Computed values

Si$_{5}$CGe$_{4}$ (space group I$\bar{4}$m2), P = 6 GPa by DFT-r2SCAN → a-axis length 3.678 Å, unit cell dimension c 26.21 Å, density 4.149 g/cm³, mean NN distance 2.237 Å, shortest C–neighbor distance in the first coordination shell 2.065 Å, maximum first-shell C–neighbour separation r$_{max}$ 2.065 Å
caesium auride (space group Cmcm) by DFT-r2SCAN → a-axis length 5.058 Å, unit cell dimension b 12.71 Å, unit cell dimension c 5.008 Å, density 6.809 g/cm³, mean NN distance 3.270 Å [lab value: CsAu (CsCl type, Pm-3m): density = 7.065 g/cm³]
Pb$_{6}$SSe$_{5}$ (space group C2/m), ε$_{biax}$ = -0.5% in the (100) plane by DFT-HSE06 → a-axis length 7.547 Å, unit cell dimension b 12.96 Å, unit cell dimension c 7.482 Å, density 8.032 g/cm³, mean NN distance 3.032 Å, shortest Se–neighbor distance in the first coordination shell 3.058 Å
ScGaAlN$_{3}$ (space group Imm2), P = 7.5 GPa by DFT-PBEsol → a-axis length 2.971 Å, unit cell dimension b 4.285 Å, unit cell dimension c 8.860 Å, density 5.410 g/cm³, mean NN distance 2.049 Å, shortest N–neighbor distance in the first coordination shell 2.014 Å
ordered GeS$_{0.5}$Se$_{1.5}$ (space group Cm), ε$_{biax}$ = -1.2% in the (001) plane by r²SCAN+D3(BJ) → a-axis length 10.89 Å, unit cell dimension b 5.988 Å, unit cell dimension c 6.177 Å, density 4.102 g/cm³, mean NN distance 2.297 Å, shortest Ge–neighbor distance in the first coordination shell 2.235 Å
Mg$_{5}$CdZn$_{2}$O$_{8}$ (space group P4/mmm) by DFT-HSE06 → a-axis length 3.060 Å, unit cell dimension c 17.21 Å, density 5.079 g/cm³, mean NN distance 2.085 Å, shortest O–neighbor distance in the first coordination shell 2.054 Å, maximum first-shell O–neighbour separation r$_{max}$ 2.373 Å
BeSiSb2 (space group I-42d) by DFT-r2SCAN → a-axis length 5.814 Å, unit cell dimension c 11.63 Å, density 4.742 g/cm³, mean NN distance 2.484 Å, mean bond length at the Sb site for 4-fold coordination 2.520 Å
silicon monophosphide (space group P$\bar{3}$m1) by r²SCAN+D3(BJ) → a-axis length 3.520 Å, unit cell dimension c 7.610 Å, density 2.402 g/cm³, mean NN distance 2.256 Å, shortest P–neighbor distance in the first coordination shell 2.256 Å, maximum first-shell P–neighbour separation r$_{max}$ 2.256 Å [lab value: SiP (Cmc21): density = 2.4 g/cm³ (powder)]
RbSrCaO6I (space group R3), at 2.5 GPa by DFT-r2SCAN → a-axis length 6.158 Å, unit cell dimension c 14.22 Å, density 4.653 g/cm³, mean NN distance 2.059 Å, shortest I–neighbor distance in the first coordination shell 1.874 Å, maximum first-shell I–neighbour separation r$_{max}$ 1.884 Å
AlB2N3 (space group Imm2), +2% biaxial strain in the (010) plane by DFT-r2SCAN → a-axis length 2.779 Å, unit cell dimension b 8.114 Å, unit cell dimension c 3.993 Å, density 3.343 g/cm³, mean NN distance 1.619 Å, shortest N–neighbor distance in the first coordination shell 1.567 Å
ordered Mg$_{0.5}$Zn$_{0.5}$S (space group I$\bar{4}$2d), +1% strain applied along the [110] axis by DFT-HSE06 → a-axis length 5.582 Å, unit cell dimension c 10.98 Å, density 2.986 g/cm³, mean NN distance 2.381 Å, shortest S–neighbor distance in the first coordination shell 2.359 Å, maximum first-shell S–neighbour separation r$_{max}$ 2.451 Å
B2PAs (space group P-4m2), at 12 GPa by DFT-r2SCAN → a-axis length 3.220 Å, unit cell dimension c 4.557 Å, density 4.482 g/cm³, mean NN distance 1.956 Å, shortest B–neighbor distance in the first coordination shell 1.939 Å, maximum first-shell B–neighbour separation r$_{max}$ 2.006 Å
caesium zirconium chloride (space group P$\bar{3}$m1), +0.5% strain applied along the [1$\bar{1}$00] axis by DFT-HSE06 → a-axis length 7.441 Å, unit cell dimension c 6.225 Å, density 3.180 g/cm³, mean NN distance 2.747 Å, shortest Zr–neighbor distance in the first coordination shell 2.471 Å, maximum first-shell Zr–neighbour separation r$_{max}$ 2.473 Å [lab value: unstrained Cs2ZrCl6 (cubic, Fm-3m): density = 3.33 g/cm³]
MgYCuP$_{2}$ (space group Cm) by DFT-r2SCAN → a-axis length 6.967 Å, unit cell dimension b 4.024 Å, unit cell dimension c 6.745 Å, density 4.192 g/cm³, mean NN distance 2.521 Å, mean bond length at the P site for 7-fold coordination 2.654 Å
Ti$_{4}$PdAg (space group Cmmm) by DFT-r2SCAN → a-axis length 4.151 Å, unit cell dimension b 11.49 Å, unit cell dimension c 4.155 Å, density 6.797 g/cm³, mean NN distance 2.809 Å
Al$_{4}$NP$_{2}$Sb (space group P$\bar{4}$m2), ε$_{biax}$ = +1.6% in the (110) plane by DFT-HSE06 → a-axis length 3.828 Å, unit cell dimension c 10.57 Å, density 3.277 g/cm³, mean NN distance 2.279 Å, shortest P–neighbor distance in the first coordination shell 2.362 Å, maximum first-shell P–neighbour separation r$_{max}$ 2.365 Å